Ho2SmMn2Si7 [Amm2]; PBE; ΔE_f -0.53 eV/atom